Computed values

DFT-r2SCAN gives ScMg$_{6}$Ag in P$\bar{6}$m2 an atomic volume of 22 Å^3/atom.
DFT-r2SCAN gives SrPd$_{3}$Sn$_{2}$ in P6/mmm a Pd quadrupolar coupling constant C$_{Q}$ (absolute value) of 37.8 MHz, a highest-frequency Pd NQR line of 11.1 MHz, a V$_{zz}$(Sn) of -15.3 ×10²¹ V/m² and a η$_{Q}$(Sn) of 0.00.
DFT-r2SCAN predicts that La3Y2Sn3 in P63/mcm has a La 5d partial density of states at the Fermi level per eV per La atom of 0.65, a La 4f partial density of states at the Fermi level per eV per La atom of 0.050, an Y 4d partial density of states at the Fermi level per eV per Y atom of 0.75, a Sn 5s partial density of states at the Fermi level per eV per Sn atom of 0.006 and a Sn 5p partial density of states at the Fermi level per eV per Sn atom of 0.096.
DFT-r2SCAN gives PtAu$_{5}$ in C2/m an unscreened plasma frequency of 7.07 eV, an rms electron group velocity at E$_{F}$ of 10.3 ×10⁵ m/s, a ρλ of 10.5 ×10⁻¹⁶ Ω m², a lowest free-carrier plasma energy of 6.60 eV, a maximum plasma energy ħω_p of 7.46 eV and a ρλ along the most favorable axis of 9.91 ×10⁻¹⁶ Ω m².